{"formula": "ordered CdS0.6Se0.4", "sg": "Cm", "case": "(010) surface plane, 6.3 Å film", "xc": "DFT-r2SCAN", "EA [eV]": 3.98}
{"formula": "NbMo2SSe5", "case": "freestanding sheet", "xc": "DFT-r2SCAN", "length of lattice vector a [angstrom]": 3.367, "b [angstrom]": 17.47, "vertical distance between the top and bottom atoms [angstrom]": 3.377}